DFT results

O6 Ru1 Sn1 Sr2 [I4/m], Ga_Ru, 1 in 4; DFT-PBEsol (remark: doubtful); density of states within about 0.4 eV of the Fermi level: 0.236 states/eV per atom; spin polarisation near the Fermi level: -81.78 %
Hf1 N2 V1 [P6̄m2]; DFT-r2SCAN (remark: doubtful: a missing or small moment may come from starting with too little spin, or none); density of states within about 0.4 eV of the Fermi level: 0.631 states/eV per atom